DFT results

When AlCl3 adsorbed on the Al/Rh-terminated RhAl(110) surface is calculated with detailed balance with unit sticking on rev-vdW-DF2 (remark: this method missed its lab check on binding energies), the log10 of the desorption rate constant in s⁻¹ at 200 °C is -3.5, the log10 of the desorption rate constant in s⁻¹ at 300 °C is -0.1 and the log10 of the desorption rate constant in s⁻¹ at 400 °C is 2.3.
When the reaction H(g) → H(surface) on clean Cu(100) surface after uptake of 11.8 H atoms/nm² (1.01 nm² cell) is calculated with rev-vdW-DF2//r²SCAN+rVV10 (remark: r2SCAN+rVV10 missed its lab check), the average reaction energy from zero to this coverage is -2.55 eV.
We ran a collision-limit estimate on ωB97M-V//PBE0-D3(BJ) on the gas-phase reaction MoCl(OiPr)4 → Mo(OiPr)4 + Cl (remark: not checked against measurements; a ground state's spin is unsure) and found that its log₁₀ of the upper-bound high-pressure-limit rate coefficient in s⁻¹ at 200 °C is -18.2, its log₁₀ of the upper-bound high-pressure-limit rate coefficient in s⁻¹ at 300 °C is -12.0 and its log₁₀ of the upper-bound high-pressure-limit rate coefficient in s⁻¹ at 400 °C is -7.7.
When F on N's site next to O on N's site in wurtzite GaN in P63mc (charge +1, atom: Ga with 2 N at 2.00 Å, 1 O at 2.11 Å, 1 F at 2.43 Å and 1 Ga at 2.70 Å, 2.1 Å from the defect) is calculated with HSE06 ΔSCF on r²SCAN geometries (remark: such values missed their lab check, which had only other elements), the Ga 2p core-level binding energy shift from the defect-free crystal is 0.39 eV.
When the recoil ejection of N from the surface of bare β-Si3N4(10-10) (kick along the outward normal to the N atom, which has 2 N-Si bonds to the surface and is outermost, 1.32 nm² cell at 0 K) is calculated with PBEsol on r²SCAN geometries (remark: not checked against measurements), the energy cost of removing a neutral nitrogen atom with all atomic positions fixed is 8.28 eV.
We ran r²SCAN + a Boltzmann size-effect model on Heusler LuCu2In in Fm-3m ((110) top surface, current in that plane and perpendicular to [1-10], single crystal with fully diffuse surfaces) (remark: not checked against measurements; its bulk resistivity comes from a calculation that missed its lab check) and found that its ρ_film (5 nm, 295 K) is 22.1 μΩ·cm, its ρ_film (10 nm, 295 K) is 18.3 μΩ·cm and its ρ_film (20 nm, 295 K) is 16.2 μΩ·cm.
When a shorted capacitor of wurtzite Al0.67Sc0.33N (0001) on Pt(111) and under Ti-ended TiN(111) (8 cation planes thick, ordered alloy with zigzag chains of the rarer cation, fcc Pt and rock-salt TiN strained to fit the film, abrupt single-domain model, at the top electrode) is calculated with LDA on r²SCAN+rVV10 geometries (remark: the same calculation in r2SCAN+rVV10 missed its lab check; the top electrode is strained by up to 5.6%; includes any change in the interface's bonding), the ΔΦB for electrons (P away from electrode − P toward electrode) is -0.88 eV.
When an O atom (bonded to 4 Zn; 2.95 Å from the defect) at an O vacancy holding one H (charge +1; as H on metal; the missing O was bonded to 4 Zn; nearest metals Zn at 2.0 Å, Zn at 2.1 Å, Zn at 2.2 Å, Zn at 2.6 Å and Zn at 3.6 Å) in amorphous indium zinc oxide with an atomic In:Zn ratio of 1:5 is calculated with HSE06 on r²SCAN geometries (remark: such values missed their lab check; a learned potential made the glass; includes a lasting rearrangement of the glass), the ¹⁷O C_Q is -2.06 MHz.
When the gas-phase ion-pair formation e⁻ + Zr(tBu)Cl3 → Zr(tBu)Cl2⁺ + Cl⁻ + e⁻ is calculated with r²SCAN-D4//ωB97X-D3(BJ) (remark: not checked against measurements), the reaction threshold energy from thermochemistry at 0 K is 8.03 eV.
We ran PBEsol on HSE06 geometries on C on N's site next to a vacancy of O in Si2N2O in Cmc21 (charge 0, spin 1/2, about C1 symmetry, nucleus: N with 3 Si at 1.72 to 1.73 Å, 2.8 Å from the atom with the most spin) and found that its ¹⁴N isotropic hyperfine coupling constant is 7.26 MHz, its ¹⁴N dipolar HFCC A_dip (A∥ = A_iso + 2A_dip) is 2.30 MHz, its ¹⁴N quadrupole coupling constant e²qQ/h is -1.90 MHz and its Voronoi spin population of the atom is 0.045 electrons.
We ran rev-vdW-DF2 on Al(C2H5)F2 adsorbed on Al-terminated RuAl(100) and found that its adsorption-induced change in zero-point energy is 0.01 eV, its sum of net atomic Bader charges over the adsorbate is -0.47 e, its ΔΦ upon adsorption (1 adsorbate per 1.07 nm²) is 0.31 eV and its highest harmonic vibrational frequency of the adsorbate is 2978 cm^-1.
We ran RPBE//r²SCAN+rVV10 on the reaction H* + H* → H2(g) (recombinative desorption) with one atom from each of two neighbouring top atoms that aren't dimerised (GeH-H and GeH-H) on H-covered Si(001)-2×1, with its top layer of Ge (2.36 nm² cell) (remark: r2SCAN+rVV10 missed its lab check on barriers; a lower path may exist) and found that its activation energy is 1.93 eV and its reverse reaction barrier relative to the adsorbed product state is 2.27 eV.
When the B–C complex (B_C–C_i) in 4H-silicon carbide (4H polytype, charge -1, Cs symmetry, local vibrational mode: the 2nd highest of 3 found about its light atoms) is calculated with r²SCAN, the kinetic energy distribution (KED) fraction for the C atom in the defect is 0.72, the kinetic energy fraction of the mode localized on the larger contributor of the 2 Si neighbors at 1.78 Å from the defect C is 0.07, the mode KE fraction on one Si at 1.78 Å from defect C (lower of 2 values) is 0.06, the squared amplitude of the normalized mass-weighted eigenvector on a C atom close to the defect is 0.06 and the vibration angle of the defect's C atom with respect to the c-axis is 89 degrees.
We ran HSE06 ΔSCF on r²SCAN+rVV10 geometries on an N atom (in C11H25HfN3; bonded to 2 C and Hf) of reacted HfCp(NMe2)3 (turned into C11H25HfN3 (with H2 from the slab, on O)) on α-quartz SiO2(0001) with 9.7 geminal silanols per nm² (coverage 0.70 per nm²) (remark: not checked against measurements; other products may be lower) and found that its XPS N 1s chemical shift referenced to N bonded to 2 C and one Hf in gaseous tris(dimethylamido)cyclopentadienylhafnium is 1.01 eV.
We ran r²SCAN+rVV10 on Si2H6 adsorbed on the bare (0001) facet of Ti (coverage 0.84 per nm², reacted: split into Si2H2 (on Ti) and 4 × H (on Ti), 4 Si-H bonds opened) (remark: the slab's magnetism is unchecked; the slab's magnetism is probably much exaggerated) and found that its shortest interfacial Si-Ti bond, adsorbate Si to substrate Ti is 2.45 Å and its shortest interfacial H-Ti bond, adsorbate H to substrate Ti is 1.94 Å.
When an O atom (bonded to 1 In and 2 Zn; to 1 In and 3 Zn without the defect; 3.34 Å from the defect) at interstitial H (charge -1; as a hydroxyl; nearest metals Zn at 2.3 Å, Ga at 2.4 Å, Zn at 2.6 Å, Ga at 2.7 Å and Zn at 2.7 Å) in InGaZnO4 with an amorphous structure is calculated with r²SCAN (remark: such values missed their lab check; a learned potential made the glass; the structure isn't a minimum in HSE06; it may ionize in a larger cell; metals trap two of the electrons, and in HSE06 such forms are almost never as stable as charge +1; includes a lasting rearrangement of the glass), the ¹⁷O C_Q is 2.92 MHz and the asymmetry ηQ of the quadrupole coupling tensor is 0.58.